Q: What does SCAN give for cubic Y₂AuMg (Fm3̄m) (-1% (111) biaxial strain)?
A: The DOS near EF (about ±0.2 eV) is 0.679 states/eV per atom and the Fermi-surface average of vF is 4.158 10⁵ m/s.

Task: estimate the PBEsol+SOC result for tetragonal CaCrCoC₂ (I4̄m2).
Answer: DOS near EF (about ±0.2 eV) 0.719 states/eV per atom, largest atomic spin magnetic moment 0.522 μ_B and max. abs. orbital moment on a single atom 0.007 μ_B

Q: What does DFT-PBEsol give for tetragonal ordered MnCo₂Si₀.₅Ge₀.₅ (P4/mmm)?
A: The DOS near EF (about ±0.2 eV) is 0.306 states/eV per atom, the spin polarization P close to the Fermi level is 97.69 % and the largest atomic spin magnetic moment is 3.045 μ_B.

Q: What does DD-r2SCANH give for Ag7Zr6F31 (R-3) (-0.5% uniaxial strain along [11-20])?
A: The computed lowest direct band-gap energy E_dir is 6.777 eV.

Task: estimate the MACE-MPA-0+D3(BJ) (machine-learned potential) result for Sr2SiO4 (I4/mmm).
Answer: incompressibility 139 GPa

Task: estimate the hybrid DFT (HSE06) result for orthorhombic KNa₂AsO₄ (I222) (cell parameters taken from KAg₂AsO₄).
Answer: computed lowest direct band-gap energy E_dir 5.495 eV

Q: What does rVV10 give for trigonal VZr₄S₆Se₄ (P3m1)?
A: The DOS near EF (about ±0.4 eV) is 0.278 states/eV per atom, the spin polarization P close to the Fermi level is 58.77 % and the largest atomic spin magnetic moment is 1.271 μ_B.

Task: estimate the TASK result for triclinic C₈H₇BrS₂ (P1̄) (remark: doubtful).
Answer: directionally averaged hole effective mass (harmonic mean) 2.702 m_e